Computed values

When an O atom (bonded to 2 In and 1 Zn; 2.08 Å from the defect) at an O vacancy holding one H (charge -1; as H on metal; the missing O was bonded to 1 In and 2 Zn; nearest metals In at 1.7 Å, Zn at 1.8 Å, Zn at 1.9 Å, Zn at 2.5 Å and Zn at 3.2 Å) in amorphous InGaZnO4 of low density (5.24 g/cm³) is calculated with LAK on r2SCAN geometries (remark: such values missed their lab check; a learned potential made the glass; metals trap two of the electrons, and in HSE06 such forms are almost never as stable as charge +1), the quadrupole coupling C_Q of ¹⁷O is 2.77 MHz.